Q: What does PBEsol give for WPd6Ga in P4/mmm?
A: The average volume per atom is 14 Å3/atom.

Q: What does AM05 give for ScZrS (100) in P4/nmm (t_film = 7.2 Å) (remark: doubtful: it includes the strain energy of another functional's geometry)?
A: The surface energy per unit area is 1.5 J/m².

Q: What does r2SCAN give for the (100) surface of SrRh2Bi2 in P21/m (9.6 Å film)?
A: The mean distance to the closest neighbouring atom is 2.752 angstrom, the slab thickness d between the centres of the outermost atoms is 7.746 angstrom and the minimum distance between any two atoms is 2.604 angstrom.

Task: estimate the LDA (VWN) result for a nanosheet of Y2CBr2 in R-3m (N = 2 layers).
Answer: theoretical lowest direct bandgap 0.833 eV

Task: estimate the PBEsol result for a neutral Pd vacancy (site 2 of 4) in Ca2Pd9Bi in P4/mmm (24-atom simulation cell, with respect to the elemental phases).
Answer: E_form 1.0 eV

Q: What does HSE06 give for a neutral Lu-on-Rh antisite (next to 6 Lu and 3 Sn) in LuRhSn in P31m (27-site supercell)?
A: The average DOS within approximately ±0.4 eV of the Fermi level is 0.372 states/eV per atom.

Q: What does GFN1-xTB (tight binding) give for a neutral Sn-on-Ge antisite (site 2 of 4) in SnSi5C2Ge4 in P1 (24-atom cell) (remark: doubtful: the cells may differ in a second way, such as a distortion that only some of them made, so their differences needn't come from the stated change)?
A: The average DOS within approximately ±0.4 eV of the Fermi level is 0.247 states/eV per atom.

Task: estimate the HSE06 result for Sc3Hf4Zr4 (110) in Immm (t_film = 7.7 Å).
Answer: theoretical electronic band gap 0.0 eV

Task: estimate the SG4 result for a Nb atom occupying a Ta lattice site (site 3 of 3) in Ta5Mo4 in P-3m1 (1/20 substitution) (remark: doubtful: it includes the strain energy of another functional's geometry).
Answer: ΔE_sub 0.0 eV

Task: estimate the SevenNet-0 (machine-learned potential) result for HgZnSeTe in P3m1 (remark: without LO-TO splitting).
Answer: highest-frequency Γ mode without LO–TO splitting 167 1/cm

Q: What does r2SCAN give for Sb substituting for Te in CsRbTe in P4/nmm (1 in 8) (remark: doubtful: the run may have ended in a false, metastable or unconverged electronic or spin state)?
A: The ΔE_sub is 2.7 eV.

Q: What does PBEsol give for Ba3SrAu8Al4Sn4 in I4mm (remark: doubtful)?
A: The average DOS within approximately ±0.4 eV of the Fermi level is 0.458 states/eV per atom.

Task: estimate the r2SCAN result for Nb2WCo8Al in R3m.
Answer: average DOS within approximately ±0.4 eV of the Fermi level 1.298 states/eV per atom

Q: What does MACE-MPA-0 (machine-learned potential) give for RbTlI2 in R3m?
A: The lowest Γ-point phonon frequency excluding acoustic modes (imaginary reported as negative) is 26.89 1/cm.

Task: estimate the r2SCAN result for a Ni atom occupying a Cu lattice site in Ti2Ta2Ru3Cu in R3m (1/4 substitution).
Answer: ΔE_sub -0.5 eV

Task: estimate the HSE06 result for neutral Li at an interstitial site in CaCoTeO6 in P312 (27-site supercell).
Answer: average DOS within approximately ±0.4 eV of the Fermi level 0.136 states/eV per atom, near-EF spin polarization -25.86 %, total magnetization of the cell 2 μB and maximum local spin moment 1.855 μB

Q: What does r2SCAN give for WCr3 in Fm-3m?
A: The average DOS within approximately ±0.2 eV of the Fermi level is 0.526 states/eV per atom.

Task: estimate the LDA result for a neutral Sb vacancy (site 3 of 3) in Ca2RhNi3Sb4 in P-4m2 (30-site supercell).
Answer: average DOS within approximately ±0.4 eV of the Fermi level 0.613 states/eV per atom

Q: What does HSE06 give for a neutral O interstitial in Zr4O in R-3 (30-atom supercell, Zr-rich conditions) (remark: doubtful: it includes the strain energy of another functional's geometry)?
A: The E_form is 0.4 eV.

Q: What does GFN1-xTB (tight binding) give for Ag2ZnBr4 in P-42m?
A: The me* is 0.74 m₀.

Task: estimate the r²SCAN+SOC result for a neutral Ru interstitial in TaRu3B in Pm-3m (40-atom simulation cell, with respect to the elemental phases) (remark: doubtful: it includes the strain energy of another functional's geometry).
Answer: E_form 3.9 eV

Task: estimate the HSE06 result for FeBi2 (101) in I4/mcm (t_film = 4.4 Å).
Answer: theoretical electronic band gap 0.0 eV

Task: estimate the r2SCAN result for TiOsRuSi in F-43m.
Answer: E_form -0.9 eV/atom

Q: What does HSE06 give for ordered Mg0.5Hg0.5S (010) in Pmc2_1 (t_film = 21.0 Å)?
A: The surface energy per unit area is 0.2 J/m².